First-principles data

the reaction Ni(CH3N(CH3)CH2CHN(CH3)CH3)* → Ni* + CH3N(CH3)CH2CHN(CH3)CH3* on Al-terminated NiAl(100) by optB88-vdW//rev-vdW-DF2 (remark: the same calculation in rev-vdW-DF2 missed its lab check) => forward barrier Ea,fwd, referenced to the adsorbed reactant 1.18 eV
diamond cubic Si [Fd-3m], S on Si's site next to S on Si's site, charge +1, spin 1/2, about D3d symmetry, nucleus: Si with 4 Si at 2.35 to 2.36 Å, 4.47 Å from the atom with the most spin, mean of 6 alike by PBEsol on HSE06 geometries (remark: probably depends on the cell's size; sensitive to the k-mesh) => Voronoi spin population of the atom 0.002 electrons